Simulation summary

| crystal | space group | case | method | remark | result |
|---|---|---|---|---|---|
| monoclinic HfO₂ | P2₁/c | oxygen self-interstitial (Oᵢ), charge +2 | r2SCAN meta-GGA | - | Bader charge of one O atom 0.0 Å from the defect center -0.15 e; average net Bader charge of 2 oxygen atoms at a distance of 1.5 Å from the defect centre -0.70 e; Bader charge of one Hf atom 2.3 Å from the defect center 2.62 e; average net Bader charge of 2 oxygen atoms at a distance of 2.4 Å from the defect centre -1.27 e; Bader charge of one Hf atom 2.6 Å from the defect center 2.67 e; Bader charge of one O atom 2.6 Å from the defect center -1.34 e |
| α-cristobalite SiO₂(101) with 4.9 Q³ silanols/nm² | - | surface O atom (bonded to Si, and to Hf of the adsorbate; 0.1 Å above the adsorbate-free surface's top heavy atom) beside the adsorbed product of the step O-Hf(MeCp)2(OMe)* + H2O → O-Hf(MeCp)(OH)(OMe)* + MeCpH (earlier: Hf(MeCp)2Me(OMe) binds at O-H and loses Me as CH4), coverage 0.61 per nm² | r2SCAN on r2SCAN+rVV10 geometries | the product may have lower forms | ground-state Bader charge of O -1.46 e; Bader charge on O in the core-hole state, including the charge of the hole -0.83 e |
| corundum (Al₂O₃) | - | arsenic atom occupying an aluminum lattice site (AsAl), charge -2 | r2SCAN meta-GGA | - | average net Bader charge of 3 oxygen atoms at a distance of 4.7 Å from the defect centre -1.67 e |